Computed values

- reaction Mo(CH2CHCH2)Cp(CO)2* → Mo(CH2CHCH2)Cp(CO)* + CO* on Mo(321) precovered with 6.6 CO per nm², 1.67 nm² cell: harmonic transition-state theory on RPBE//rev-vdW-DF2 (remark: an adsorbate's ring lies on the surface, and has nearly left its metal; the saddle has no imaginary mode on a rigid slab; the saddle is mainly another motion than the bond's breaking; may be too fast, as any rise to the separated fragments isn't counted) log₁₀ of the forward rate constant k<sub>f</sub> (s⁻¹) at 200 °C 11.3, log₁₀ of the forward rate constant k<sub>f</sub> (s⁻¹) at 300 °C 11.5, log₁₀ of the forward rate constant k<sub>f</sub> (s⁻¹) at 400 °C 11.7
- scission of Zr(CH<sub>2</sub>)(CH<sub>3</sub>)* into Zr(CH<sub>3</sub>)* and CH<sub>2</sub>* on Al-terminated ZrAl<sub>3</sub> (110) in the D0₂₃ (ZrAl3-type) structure: harmonic transition-state theory on optB88-vdW//rev-vdW-DF2 (remark: the same calculation in rev-vdW-DF2 missed its lab check on barriers; the saddle has no imaginary mode on a rigid slab) log₁₀ of the forward rate constant k<sub>f</sub> (s⁻¹) at 200 °C 3.6, log₁₀ of the forward rate constant k<sub>f</sub> (s⁻¹) at 300 °C 5.2, log₁₀ of the forward rate constant k<sub>f</sub> (s⁻¹) at 400 °C 6.4, base-10 logarithm of the per-site reverse rate constant in s⁻¹ at 300 °C and unit coverages 4.3
- IrCl3* dissociation to IrCl2* + Cl* on CH3/Ir(111) with 7.8 CH3 species/nm², in-plane cell area 1.03 nm²: harmonic transition-state theory on optB88-vdW//rev-vdW-DF2 (remark: the same calculation in rev-vdW-DF2 missed its lab check on clean surfaces' barriers; may be too fast, as any rise to the separated fragments isn't counted) log₁₀ of the forward rate constant k<sub>f</sub> (s⁻¹) at 200 °C 7.9, log₁₀ of the forward rate constant k<sub>f</sub> (s⁻¹) at 300 °C 8.8, log₁₀ of the forward rate constant k<sub>f</sub> (s⁻¹) at 400 °C 9.5, common logarithm of the reaction probability per surface collision from the gas phase at 300 °C, layer blocking not included 0.0
- reaction Ru(CH2CHCHCH2)(PhEt)* → Ru(CH2CHCHCH2)* + PhEt* on Ru(0001), PhEt: ethylbenzene: harmonic transition-state theory on RPBE//rev-vdW-DF2 (remark: a bond is so stretched that an adsorbate may be little more than its pieces) log₁₀ of the forward rate constant k<sub>f</sub> (s⁻¹) at 200 °C 8.0, log₁₀ of the forward rate constant k<sub>f</sub> (s⁻¹) at 300 °C 8.8, log₁₀ of the forward rate constant k<sub>f</sub> (s⁻¹) at 400 °C 9.3
- reaction (CH3)2NNH2* → N(CH3)2* + NH2* on Rh(111) precovered with 1.9 (MeCp) per nm², 1.57 nm² cell: harmonic transition-state theory on r2SCAN+rVV10//rev-vdW-DF2 (remark: the same calculation in rev-vdW-DF2 missed its lab check on clean surfaces' barriers; the slab's lower magnetic state isn't used; may be too fast, as any rise to the separated fragments isn't counted) log₁₀ of the forward rate constant k<sub>f</sub> (s⁻¹) at 200 °C 8.9, log₁₀ of the forward rate constant k<sub>f</sub> (s⁻¹) at 300 °C 9.5, log₁₀ of the forward rate constant k<sub>f</sub> (s⁻¹) at 400 °C 10.0
- elementary step CCHCHC* → CHCHC* + C* on Ni<sub>2</sub>Al<sub>3</sub>(10-11) with Al termination: harmonic transition-state theory on r2SCAN+rVV10//rev-vdW-DF2 (remark: the same calculation in rev-vdW-DF2 missed its lab check on barriers) log₁₀ of the forward rate constant k<sub>f</sub> (s⁻¹) at 200 °C -3.5, log₁₀ of the forward rate constant k<sub>f</sub> (s⁻¹) at 300 °C -0.6, log₁₀ of the forward rate constant k<sub>f</sub> (s⁻¹) at 400 °C 1.5, base-10 logarithm of the per-site reverse rate constant in s⁻¹ at 300 °C and unit coverages -5.0
- the reaction CH3CH(CH3)NCH* → CH3C(CH3)NCH* + H* on Al-terminated NiAl(100): harmonic transition-state theory on RPBE//rev-vdW-DF2 log₁₀ of the forward rate constant k<sub>f</sub> (s⁻¹) at 200 °C 2.7, log₁₀ of the forward rate constant k<sub>f</sub> (s⁻¹) at 300 °C 4.5, log₁₀ of the forward rate constant k<sub>f</sub> (s⁻¹) at 400 °C 5.7, base-10 logarithm of the per-site reverse rate constant in s⁻¹ at 300 °C and unit coverages 6.3
- the reaction Al(CH3)2ClI* + Cu* → Al(CH3)ClI* + Cu(CH3)* on Al/Cu-terminated η2-CuAl(001) (axes b < c < a): harmonic transition-state theory on rev-vdW-DF2 (remark: this method missed its lab check on barriers) log10 of the forward reaction rate per site in s⁻¹ at unit coverages and 200 °C 0.3, log10 of the forward reaction rate per site in s⁻¹ at unit coverages and 300 °C 2.4, log10 of the forward reaction rate per site in s⁻¹ at unit coverages and 400 °C 3.8, base-10 logarithm of the per-site reverse rate constant in s⁻¹ at 300 °C and unit coverages -2.8
- reaction Ru(Me-amd)2(CO)2* → Ru(Me-amd)2(CO)* + CO* on Al/Ru-terminated RuAl(110), Me-amd: N,N'-dimethylacetamidinate: harmonic transition-state theory on r2SCAN+rVV10//rev-vdW-DF2 (remark: the same calculation in rev-vdW-DF2 missed its lab check on barriers; the barrier may be too low, as DFT didn't follow the whole path; the slab's lower magnetic state isn't used) log₁₀ of the forward rate constant k<sub>f</sub> (s⁻¹) at 200 °C 11.3, log₁₀ of the forward rate constant k<sub>f</sub> (s⁻¹) at 300 °C 11.6, log₁₀ of the forward rate constant k<sub>f</sub> (s⁻¹) at 400 °C 11.9, base-10 logarithm of the per-site reverse rate constant in s⁻¹ at 300 °C and unit coverages 5.2, base-10 logarithm of the reactive sticking coefficient at 300 °C 0.0
- reaction SiH3N(CH3)2* → N(CH3)2* + SiH3* on Si-terminated MnP-type RhSi(011) (axes b < a < c) precovered with 3.8 N(CH3)2 per nm², 1.58 nm² cell: harmonic transition-state theory on RPBE//rev-vdW-DF2 (remark: an adsorbed state may be short-lived; it may split as it lands; the layer rearranges into a higher form than its reference, and a lower one may exist; only an estimate, as no saddle converged; may be too fast, as any rise to the separated fragments isn't counted; the reactant is unbound in this method, so this means little) log₁₀ of the forward rate constant k<sub>f</sub> (s⁻¹) at 200 °C -3.8, log₁₀ of the forward rate constant k<sub>f</sub> (s⁻¹) at 300 °C -1.3, log₁₀ of the forward rate constant k<sub>f</sub> (s⁻¹) at 400 °C 0.5